{"formula": "intermetallic CoAg", "sg": "P-6m2, hexagonal", "case": "(11-20) face, 7.9 Å thick film", "xc": "optB88-vdW", "density of states within about 0.2 eV of the Fermi energy [states/eV per atom]": 0.985, "electron spin polarization in an energy window around EF [%]": -64.34, "largest on-site spin moment [μB]": 1.700}
{"formula": "cadmium mercury telluride CdHgTe2", "sg": "R3m, rhombohedral", "case": "(11-20) face, 9.2 Å thick film", "xc": "LAK", "remark": "doubtful: it includes the strain energy of another functional's geometry", "surface formation energy [J m-2]": 0.2}